DFT results

## PbCo5 (Cmmm, No. 65)
PBEsol+DMFT results
max. long-lived d moment (PM state): 0.770 μ_B
largest instantaneous d-shell magnetic moment: 1.588 μ_B
quasiparticle mass enhancement: 2.265

## lanthanum ferrite (Imma, No. 74), under biaxial strain of -1.6% in the (001) plane
PBEsol+DMFT results
max. long-lived d moment (PM state): 4.622 μ_B
largest instantaneous d-shell magnetic moment: 4.656 μ_B